Fr2CsK3Cl6 [C2/m] by TASK → calculated smallest direct gap 8.002 eV
RbKPdBr4 [Pmmm], under +2.25% shear between [001] and [100] by HSE → calculated smallest direct gap 2.637 eV